Simulation summary

At the DFT-r2SCAN level, Ba2PPt6Si (R-3m) shows a theoretical energy gap of 0.00 eV.
At the DFT-HSE06 level, ScGe3Te6 (P21/m) shows a theoretical energy gap of 0.00 eV.
At the DFT-HSE06 level, ZrBr4 (zirconium(IV) bromide) (C2/c) shows a theoretical energy gap of 3.61 eV.
According to DFT-HSE06, ClO4ReSn (Pmn2_1) has a theoretical energy gap of 3.61 eV.
At the DFT-r2SCAN level, Au3Ga4PdSr2 (P-4m2) shows a theoretical energy gap of 0.00 eV.
At the DFT-HSE06 level, Ge2Sc6SnTe3 (C2/m) shows a theoretical energy gap of 0.00 eV.
At the DFT-HSE06 level, HI3O8 (P2_1/c) shows a theoretical energy gap of 3.72 eV.
According to GW (G0W0@r2SCAN), zinkosite (zinc(II) sulfate) has a theoretical energy gap of 7.54 eV.